Simulation summary

With r2SCAN, we obtain for tetragonal B2 Ca1 H8 [P-4m2, no. 115] an enthalpy of formation of -0.4 eV/atom. Calculations on trigonal Al2 W7 [P-3m1, no. 164] with r2SCAN yield a shear modulus of 101 GPa and an E of 268 GPa. Calculations on Mn4Rh3Te4 [P-43m] with r2SCAN yield a magnetic moment of 1.6 Bohr magnetons per atom. With r2SCAN, we obtain for monoclinic Na1 Rb1 Sn2 [P2$_{1}$/c, no. 14] an enthalpy of formation of -0.3 eV/atom. With r2SCAN, we obtain for Ba3Lu2O5S [P4/mmm] an enthalpy of formation of -3.2 eV/atom. With a study of an altermagnet's splitting in HSE06 (with r2SCAN+rVV10's k-mesh correction), we obtain for orthorhombic F3 O3 Rb1 Tc2 [Fdd2, no. 43] (remark: from a coarse k-mesh) a HSE06 mean altermagnetic band splitting of 0.013 eV. With PBE, we obtain for rhombohedral Cd1 Cu2 Te5 Y2 [R3m, no. 160] a magnetic moment of 0.0 Bohr magnetons per atom. With r2SCAN, we obtain for orthorhombic Fe1 Sb1 Zr1 [Pnma, no. 62] a computed electronic band gap of 0.0 eV. Calculations on K4Sc3SbS8 [C2/m] with r2SCAN+rVV10 yield a magnetic moment of 0.0 Bohr magnetons per atom. With r2SCAN, we obtain for CsNaSiO3 [Fmmm] a magnetic moment of 0.0 Bohr magnetons per atom. Experiment gives Be1 C1 O3 (phase not stated) a formation enthalpy of -245 kcal/mol (298.15 K). With PBE, we obtain for orthorhombic Be1 C1 O3 [Pna2$_{1}$, no. 33] an enthalpy of formation of -1.9 eV/atom. With HSE06, we obtain for tetragonal Ba2 O6 Ra1 W1 [I4/m, no. 87] a magnetic moment of 0.0 Bohr magnetons per atom. With r2SCAN+rVV10, we obtain for monoclinic Ba1 P2 Pb1 Se6 [Pc, no. 7] a computed electronic band gap of 2.2 eV. With HSE06+D3, we obtain for tetragonal Cs1 I5 La2 [I4/mcm, no. 140] a computed smallest direct gap of 0.80 eV, a crystallographic density D$_{x}$ of 5.86 g cm⁻³ and a decomposition energy (negative if stable) of 34 meV/atom. Calculations on hexagonal Bi1 Mn3 Sb2 [P6$_{3}$/mmc, no. 194] with r2SCAN yield a crystallographic density D$_{x}$ of 7.58 g cm⁻³, a decomposition energy (negative if stable) of 4 meV/atom, a cohesion energy of 3.01 eV/atom and a density of states at the Fermi level of 0.41 per eV per atom. With r2SCAN, we obtain for SrBe9O10 [P3] an enthalpy of formation of -2.9 eV/atom.